DFT results

cubic GaCoNi₂ (No. 216) was studied in PBEsol (remark: doubtful: the cell is unstable against strain in DFT), where its elastic modulus C11 equals 171.1 GPa, its elastic modulus C12 equals 211.5 GPa and its elastic modulus C44 equals 148.6 GPa.
Within PET-OMAD-S (machine-learned potential), tetragonal Ta₂ZrNbSi₂ (No. 107) is found to have an elastic modulus C11 of 195.7 GPa, an elastic modulus C12 of 199.7 GPa, an elastic modulus C13 of 102.5 GPa, an elastic modulus C33 of 326.5 GPa and an elastic modulus C44 of 76.12 GPa.
tetragonal AgRbBr₂ (No. 129) was studied in MACE-MPA-0+D3(BJ) (machine-learned potential) (remark: doubtful: the cell is unstable against strain in DFT), where its elastic modulus C11 equals 9.77 GPa, its elastic modulus C12 equals 29.18 GPa, its elastic modulus C13 equals 9.61 GPa, its elastic modulus C33 equals 34.70 GPa and its elastic modulus C44 equals 2.37 GPa.
Within PET-MAD-S 1.6 (machine-learned potential), tetragonal ordered Zr₀.₅Ti₀.₅VSi (No. 99) is found to have an elastic modulus C11 of 178.3 GPa, an elastic modulus C12 of 181.2 GPa, an elastic modulus C13 of 80.78 GPa, an elastic modulus C33 of 285.7 GPa and an elastic modulus C44 of 85.73 GPa.
rhombohedral BeMg₃S₄ (No. 166) was studied in optPBE-vdW, where its elastic modulus C11 equals 107.4 GPa, its elastic modulus C12 equals 94.15 GPa, its elastic modulus C13 equals 38.73 GPa, its elastic modulus C33 equals 171.2 GPa and its elastic modulus C44 equals 41.08 GPa.
Within PET-OMAD-S (machine-learned potential), tetragonal ZnCaO₂ (No. 115) (remark: doubtful: the cell is unstable against strain in DFT) is found to have an elastic modulus C11 of 170.6 GPa, an elastic modulus C12 of 178.9 GPa, an elastic modulus C13 of 71.59 GPa, an elastic modulus C33 of 56.98 GPa and an elastic modulus C44 of 21.22 GPa.
Within PET-OMat-S (machine-learned potential), cubic MoNb₂Ti (No. 216) is found to have an elastic modulus C11 of 215.3 GPa, an elastic modulus C12 of 142.2 GPa and an elastic modulus C44 of -2.91 GPa.
rhombohedral Ti₂Ta₂C₃ (No. 160) was studied in PBEsol (remark: doubtful: the cell is unstable against strain in DFT), where its elastic modulus C11 equals 416.3 GPa, its elastic modulus C12 equals 145.9 GPa, its elastic modulus C13 equals 147.3 GPa, its elastic modulus C33 equals 394.9 GPa and its elastic modulus C44 equals -123.6 GPa.